DFT results

compound, space group, method, atomic volume [Å^3/atom]
NdB2C, P42/mbc, DFT (r2SCAN), 11.8
Al2TiO5, Pnma, DFT (r2SCAN), 10.4